First-principles data

[MACE-MPA-0 (machine-learned potential)] Ag2 O24 P6 Te1 Ti3 (#146): Voigt–Reuss–Hill shear modulus = 40.06 GPa, E_Hill = 103.2 GPa, second-order elastic constant C11 = 133.2 GPa, second-order elastic constant C12 = 46.01 GPa, second-order elastic constant C13 = 60.11 GPa, second-order elastic constant C33 = 131.8 GPa
[PBEsol] Cu1 F8 Na4 Pd1 (#2): Voigt–Reuss–Hill shear modulus = 16.17 GPa, E_Hill = 42.79 GPa, highest zone-center phonon frequency of the computed cell = 538.4 cm^-1, largest single-site spin moment (m_max) = 0.695 μ_B, Hill-averaged Poisson ratio = 0.324, polycrystalline longitudinal sound velocity = 4.020 km/s